Simulation summary

Compound; Case; Theory; Remark; Result
β-Si3N4(10-10) with 4.5 NH2 and 4.5 NH per nm²; etch step (*N)3SiF + HF(g) + NH3(g) → (*N)2SiF2 + *NH + NH3(g) (HF breaking the Si-N back bond, with NH3 as the proton's relay), 1.32 nm² cell; HSE06-D3(BJ)//r²SCAN+rVV10; not checked against measurements; "E_coads (both molecules before reaction, negative when bound) -1.41 eV; reaction energy from separated reactants to separated products -0.22 eV; energy of the separated products relative to the separated reactants for the best site found -0.49 eV; energy of the adsorbed products relative to the separated reactants -0.67 eV"
α-cristobalite SiO2(101) with 4.9 single silanols per nm²; "etch step (*O)2SiF2 + HCl(g) + H2O(g) → (*O)SiClF2 + *OH + H2O(g) (HCl breaking the Si-O back bond, with H2O as the proton's relay; once the site has reacted with 1 HF), 1.63 nm² cell"; ωB97M-V//r²SCAN+rVV10; "not checked against measurements; a proton is already shared or passed in the adsorbed state"; E_coads of both molecules before reaction (negative if bound) -0.77 eV